Calculated properties

## MgGeTeO6 (space group P42nm)
HSE06 hybrid DFT results
ΔE_f: -1.64 eV per atom